When Cr2 Ge1 Mn1 N1 (I4/mcm, no. 140) is calculated with r²SCAN, the d ln M/d ln V is 2.03.
We ran r²SCAN on Co1 Cr1 (Pm3̄m, no. 221) and found that its d ln M/d ln V is 0.30 and its bulk modulus is 232 GPa.
When Cu5 F8 (C2/m, no. 12) is calculated with r²SCAN, the d ln M/d ln V is 0.04 and the bulk modulus is 8.6 GPa.
We ran r²SCAN on Fe3 Sb2 Ti2 (R3m, no. 160) and found that its d ln M/d ln V is 6.58.
We ran r²SCAN on B4 Fe1 Ta1 (P6/mmm, no. 191) and found that its d ln M/d ln V is 1.94.
When Ba4 In1 Zn2 (R3̄m, no. 166) is calculated with r²SCAN, the d ln M/d ln V is 4.08 and the bulk modulus is 16.3 GPa.